{"formula": "W3MoTe8", "sg": "P-6m2", "case": "+2.4% uniaxial strain along [11-20]", "xc": "rev-vdW-DF2", "remark": "doubtful", "mean electron mass [m_e]": 0.49}
{"formula": "CdPbS2", "sg": "Pmmn, No. 59", "case": "at the lattice parameters of MgPbS2", "xc": "DFT (PBEsol)", "remark": "without LO-TO splitting", "top optical phonon [cm-1]": 268}
{"formula": "Y3NTe3", "sg": "P-62m, No. 189", "xc": "DFT (PBEsol)", "energy of formation [eV/atom]": -1.4}
{"formula": "ordered Zr0.75Hf0.25O2", "sg": "Pmm2, No. 25", "case": "+1.5% [100] uniaxial strain, lateral dimensions fixed", "xc": "DFT (PBEsol)", "mean distance to the nearest neighbour [Å]": 2.074, "shortest distance from Hf to its first shell of neighbours [Å]": 2.062, "longest distance from Hf to its first shell of neighbours [Å]": 2.075}